* clean α-Al2O3(0001), surface Al atom (bonded to 6 O; 0.7 Å below the adsorbate-free surface's top heavy atom) beside reacted GeCl4 (split into Cl3Ge (on Al and O) and Cl (on Al)), coverage 0.73 per nm²: r2SCAN on r2SCAN+rVV10 geometries (remark: other products may be lower) Bader charge on Al in the ground state 2.49 e, Bader charge of Al with the core hole (hole charge included) 2.93 e